{"compound": "α-cristobalite SiO2(101) with 4.9 single silanols per nm²", "system": "etch step (*O)3Si(CH3) + OH(g) → (*O)3Si(CH2•) + H2O(g) (OH• taking H), 1.63 nm² cell", "method": "HSE06-D3(BJ)//r2SCAN+rVV10", "calculated gap between the highest occupied and lowest unoccupied levels of the thin slab before reaction, including surface states [eV]": 7.57, "HOMO level of the slab before the etch step (E_vac = 0) [eV]": -8.83, "vacuum-aligned LUMO level of the starting slab [eV]": -1.27, "calculated band gap of the thin slab at the transition state, including surface states [eV]": 3.96, "calculated E_LUMO − E_HOMO of the reacted thin slab (surface states counted, any gas product removed) [eV]": 4.03, "top of the slab's occupied states relative to vacuum at the end of the step, with any evolved gas removed [eV]": -6.94}
{"compound": "F/NH-terminated β-Si3N4(0001) (6.0 F/nm², 6.0 NH/nm²)", "system": "etch step (*N)2(*NH)SiF + HF(g) + HF(g) → (*N)(*NH)SiF2 + *NH + HF(g) (HF breaking the Si-N back bond (to *N), with a second HF as the proton's relay), simulation box with 1.50 nm² in-plane area", "method": "HSE06-D3(BJ)//r2SCAN+rVV10", "remark": "one edge is a state of the slab's back; the product has a lower form", "calculated E_LUMO − E_HOMO of the reacted thin slab (surface states counted, any gas product removed) [eV]": 5.01, "top of the slab's occupied states relative to vacuum at the end of the step, with any evolved gas removed [eV]": -6.92, "lowest unoccupied energy level of the slab relative to vacuum after the reaction step and removal of any gaseous product [eV]": -1.91}
{"compound": "(111)-oriented germanium in which every top surface atom carries one H atom", "system": "etch step (*Ge)3Ge• + BCl3(g) → (*Ge)3GeCl + BCl2(g) (the dangling bond taking Cl from BCl3), simulation box with 1.25 nm² in-plane area", "method": "r2SCAN+rVV10", "remark": "its k-points omit Γ, so the gap may be too wide", "calculated gap between the highest occupied and lowest unoccupied levels of the thin slab before reaction, including surface states [eV]": 0.54, "calculated E_LUMO − E_HOMO of the reacted thin slab (surface states counted, any gas product removed) [eV]": 1.49}